Computed values

[PBEsol on HSE06 geometries] c-Si, Pt at an interstitial site (Pt_{i}), charge +1, spin 1/2, about C2h symmetry, nucleus: Si with 4 Si at 2.34 to 2.36 Å, 2.34 Å from the atom with the most spin, mean of 2 alike (remark: probably depends on the cell's size; the isotropic part lacks core polarization): ²⁹Si isotropic hf coupling (A_xx + A_yy + A_zz)/3 = 1.55 MHz, b(²⁹Si) (A∥ = a + 2b) = -1.02 MHz
[DFT-HSE06] low quartz (O2Si), As-O pair (As_{Si}–O_{i}), charge 0, spin 1/2, about C1 symmetry, nucleus: Si with 4 O at 1.61 to 1.62 Å, 2.98 Å from the atom with the most spin (remark: the isotropic part lacks core polarization): ²⁹Si isotropic hf coupling (A_xx + A_yy + A_zz)/3 = 6.36 MHz, b(²⁹Si) (A∥ = a + 2b) = -0.51 MHz
[PBEsol on HSE06 geometries] β-N4Si3, C-vacancy pair (C_{Si}–v_{N}), charge 0, spin 1/2, on the N site with 3 Si at a mean 1.73 Å, about Cs symmetry, nucleus: Si with 3 N at 1.75 to 1.77 Å, 3.28 Å from the atom with the most spin (remark: the isotropic part lacks core polarization): ²⁹Si isotropic hf coupling (A_xx + A_yy + A_zz)/3 = -10.7 MHz, b(²⁹Si) (A∥ = a + 2b) = -1.51 MHz
[DD-PBE0 on HSE06 geometries] 4H-CSi (P6_3mc, No. 186), Ta at an interstitial site (Ta_{i}), 4H polytype, charge 0, spin 1/2, about C3v symmetry, nucleus: Si with 4 C at 1.78 to 2.01 Å and 1 Ta at 2.25 Å, 2.25 Å from the atom with the most spin, mean of 3 alike (remark: the isotropic part lacks core polarization): ²⁹Si isotropic hf coupling (A_xx + A_yy + A_zz)/3 = 9.12 MHz, b(²⁹Si) (A∥ = a + 2b) = -1.86 MHz
[DFT-HSE06] sinoite (N2OSi2), F-vacancy pair (F_{O}–v_{N}), charge -1, spin 1/2, about C1 symmetry, nucleus: Si with 1 O at 1.66 Å, 2 N at 1.78 to 1.81 Å and 1 Si at 2.52 Å, 3.01 Å from the atom with the most spin (remark: the isotropic part lacks core polarization): ²⁹Si isotropic hf coupling (A_xx + A_yy + A_zz)/3 = 27.0 MHz, b(²⁹Si) (A∥ = a + 2b) = -9.54 MHz